DFT results

trigonal Ge17Se2 (space group P-3m1) by HSE06 => calculated band gap 0.66 eV
trigonal HfON (space group P-3m1) by r²SCAN => formation energy -2.25 eV/atom